## CdAgRhH$_{6}$ (F$\bar{4}$3m)
MS2 results
cell volume per atom: 8.8 Å3/atom